- Si$_{3}$CGe$_{2}$ (space group I$\bar{4}$m2, #119), (100) facet, 7.2 Å thick: DFT (PBE) work function 4.65 eV
- Pb$_{3}$SSe$_{2}$ (space group Immm, #71), (010) facet, 9.1 Å thick: PBE0@PBE ionization energy 5.20 eV